CaGa3GeNi (I4mm, No. 107) was studied in r2SCAN meta-GGA, where its compression modulus equals 78 GPa.
Within r2SCAN meta-GGA, RuPt8 (I4/mmm) is found to have an ε2^inter(0.5 eV) of 90, an ε2^inter(0.75 eV) of 93, an ε2^inter(1 eV) of 76, an ε2^inter(1.25 eV) of 58, an ε2^inter(1.5 eV) of 45 and an ε2^inter(2 eV) of 26.
Within r2SCAN meta-GGA, Ge4La2Pt3Sn (P-4m2, No. 115) is found to have a DOS(EF) (with SOC) of 0.29 per eV per atom.
Ge2Li2Rh (R-3m, No. 166) was studied in r2SCAN meta-GGA, where its Drude plasma frequency equals 5.87 eV, its root mean square (RMS) electron velocity on the Fermi surface equals 8.52 ×10⁵ m/s, its resistivity–mean free path product (ρλ) equals 12.9 ×10⁻¹⁶ Ω m², its minimum unscreened plasma frequency equals 5.38 eV, its largest principal plasma frequency equals 6.10 eV and its ρ0λ along the best axis equals 12.1 ×10⁻¹⁶ Ω m².
Within r2SCAN meta-GGA, Ni2Si2Yb (I4/mmm, No. 139) (remark: metallic, and in good metals electrons carry most of the heat) is found to have a Pugh's ratio B/G of 1.91, a longitudinal acoustic velocity of 5.30 km s⁻¹, a transverse wave speed cT of 2.94 km s⁻¹, an average speed of sound of 3.28 km s⁻¹, a T_Debye of 399 K and a minimum lattice thermal conductivity of 1.0 W/(m·K).
Sb-121 Moessbauer spectrometry of OsSbTa (F-43m, No. 216) was studied in r2SCAN meta-GGA, where its Sb IS vs. InSb equals 3.38 mm/s and its e²qQ for Sb equals 0.00 mm/s.
Within r2SCAN meta-GGA, BaIr4In2Ge4 (I-42m) is found to have a dNN(Ir–Ge) of 2.40 Å, a dNN(Ir–In) of 2.81 Å and a dNN(Ba–Ge) of 3.27 Å.
Within r2SCAN meta-GGA, Mg5Ni4Y9 (P4/mmm, No. 123) is found to have a L* (CIELAB colour) of 76, a CIE a* of 3, a b* of -1 and a chroma C* of 3.
Within HSE06 hybrid DFT, TlSn2VBr8 (P-1) is found to have a calculated VBM–CBM gap of 2.03 eV.
CrCuNi4 (P4/mmm, No. 123) was studied in r2SCAN meta-GGA, where its free-carrier plasma energy without interband screening equals 3.69 eV, its lowest principal unscreened plasma frequency equals 3.07 eV, its lowest bulk plasmon energy equals 11.39 eV, its −ε1/ε2 at 633 nm equals 0.44, its solar absorptance of an opaque sample equals 32 % and its visible transmittance T_vis at a film thickness of 10 nm equals 20 %.
Within r2SCAN meta-GGA, Ni2SnTb2 (P4/mbm, No. 127) is found to have a hyperbolic bandwidth of 0.00 eV and an average imaginary part of the interband relative permittivity (800–2500 nm) of 39.
Al3CaSc5 (P63/mcm, No. 193) was studied in r2SCAN meta-GGA, where its mean atomic volume equals 22.3 Å³ per atom.